formula & system & theory & remark & quadrupole coupling C_Q of ¹¹⁵In [MHz] \\
\hline
amorphous In-Zn oxide (In:Zn = 5:1) & In atom (bonded to 5 O and 1 H; to 5 O without the defect; 1.88 Å from the defect) at interstitial H (charge -1; as H on metal; nearest metals In at 1.9 Å, In at 1.9 Å, In at 3.1 Å, In at 3.3 Å and Zn at 3.4 Å) & LAK on r2SCAN geometries & such values missed their lab check, which had only other elements; a learned potential made the glass; usually not the lowest form at this charge & -196 \\